Computed values

Task: estimate the PBEsol result for SrCa2Ga4 (space group #71) (biaxially strained by +2.4% in the (001) plane).
Answer: near-Fermi-level density of states (DOS, window half-width ≈ 0.2 eV) 0.604 states/eV per atom, E_strained − E_unstrained 7.469 meV/atom and mean biaxial stress (tension positive) 1.714 GPa

Q: What does PBEsol give for CaCu4Cd (space group #216) (in the CaCu4In lattice)?
A: The near-Fermi-level density of states (DOS, window half-width ≈ 0.2 eV) is 0.585 states/eV per atom.

Q: What does r2SCAN give for Pd2Au3In3 (space group #189)?
A: The near-Fermi-level density of states (DOS, window half-width ≈ 0.2 eV) is 0.224 states/eV per atom.

Q: What does rev-vdW-DF2 give for ScHfP2 (space group #123)?
A: The near-Fermi-level density of states (DOS, window half-width ≈ 0.2 eV) is 0.334 states/eV per atom and the mean carrier speed at the Fermi energy is 7.329 10⁵ m/s.

Task: estimate the PBEsol result for AgAuSn8 (space group #21) (biaxially strained by -1% in the (100) plane).
Answer: near-Fermi-level density of states (DOS, window half-width ≈ 0.2 eV) 0.464 states/eV per atom and mean biaxial stress (tension positive) -0.773 GPa

Task: estimate the r2SCAN result for TiIrCoAl (space group #216) (pressure: 12 GPa).
Answer: near-Fermi-level density of states (DOS, window half-width ≈ 0.2 eV) 0.261 states/eV per atom, mean carrier speed at the Fermi energy 4.622 10⁵ m/s, spin polarisation of the electronic states near the Fermi level 99.98 % and maximum local spin moment 1.215 μ_B

Q: What does r2SCAN give for Ca2Pd3Sb (space group #166)?
A: The near-Fermi-level density of states (DOS, window half-width ≈ 0.2 eV) is 0.466 states/eV per atom, the direction-averaged Drude plasma frequency is 4.701 eV, the intraband plasma frequency ω_p (E ∥ ab) is 3.910 eV, the c-axis Drude plasma frequency is 5.975 eV, the directionally averaged resistivity–mean free path product is 15.52 10⁻¹⁶ Ω m² and the basal-plane resistivity scaling figure of merit (ρ_0λ) is 20.05 10⁻¹⁶ Ω m².

Q: What does PBEsol give for Zr2CoRh (space group #123)?
A: The near-Fermi-level density of states (DOS, window half-width ≈ 0.2 eV) is 1.054 states/eV per atom, the mean carrier speed at the Fermi energy is 3.881 10⁵ m/s, the spin polarisation of the electronic states near the Fermi level is -2.77 % and the maximum local spin moment is 0.277 μ_B.